First-principles data

We ran GGA-PBEsol on Ga2In2AsSb3 (R3m) (remark: doubtful) and found that its density of electronic states g(E) within roughly 0.2 eV on either side of the Fermi level is 0.024 states/eV per atom. We ran PBE+SOC on Ag2I3 (R-3c) and found that its density of electronic states g(E) within roughly 0.2 eV on either side of the Fermi level is 1.067 states/eV per atom. We ran DFT-LDA on CoMnZr2Se2 (R3m) (remark: doubtful) and found that its density of electronic states g(E) within roughly 0.2 eV on either side of the Fermi level is 0.079 states/eV per atom. We ran r²SCAN on Ni2PdCo3 (P3m1) and found that its density of electronic states g(E) within roughly 0.2 eV on either side of the Fermi level is 0.908 states/eV per atom, its spin polarization near the Fermi level is -67.67 % and its maximum site-projected spin moment is 1.982 μ_B. We ran PW91 on CoNi3GeSi3 (Pm) (at 6 GPa) and found that its density of electronic states g(E) within roughly 0.2 eV on either side of the Fermi level is 0.262 states/eV per atom. When MgCuPCl (R3m) is calculated with PBE+D3(BJ), the density of electronic states g(E) within roughly 0.2 eV on either side of the Fermi level is 0.265 states/eV per atom and the Fermi-surface average of vF is 6.210 10⁵ m/s. We ran GGA-PBEsol on CuAg2Co (Pmm2) ((001) biaxial strain, ε = +1.5%) and found that its density of electronic states g(E) within roughly 0.2 eV on either side of the Fermi level is 0.990 states/eV per atom, its spin polarization near the Fermi level is -70.11 %, its maximum site-projected spin moment is 1.645 μ_B, its strain energy per atom is 3.912 meV atom⁻¹ and its average of the two in-plane principal stresses (tension taken as positive) is 3.018 GPa. When NbHfCl6 (Fm-3m) is calculated with RPBE, the density of electronic states g(E) within roughly 0.2 eV on either side of the Fermi level is 0.768 states/eV per atom, the VRH shear modulus G is 25.39 GPa, the VRH-averaged elastic modulus E is 65.45 GPa, the c11 is 128.5 GPa, the c12 is 13.29 GPa and the c44 is 13.60 GPa. When VScPSb (P63mc) is calculated with DFT-LDA (remark: doubtful), the density of electronic states g(E) within roughly 0.2 eV on either side of the Fermi level is 0.342 states/eV per atom. We ran DFT-LDA on Nb3Zr2N5 (R-3m) (at 20 GPa) and found that its density of electronic states g(E) within roughly 0.2 eV on either side of the Fermi level is 0.381 states/eV per atom. We ran GGA-PBE on CuAu2Pd2Co (Pm) ((001) biaxial strain, ε = +1%) (remark: doubtful) and found that its density of electronic states g(E) within roughly 0.2 eV on either side of the Fermi level is 0.867 states/eV per atom. When CdTlAg4La2 (P4/mmm) (shear strain of +5.4% between the [001] and [110] directions) is calculated with r²SCAN, the density of electronic states g(E) within roughly 0.2 eV on either side of the Fermi level is 0.624 states/eV per atom, the strain energy per atom is 2.990 meV atom⁻¹ and the τ is 0.722 GPa.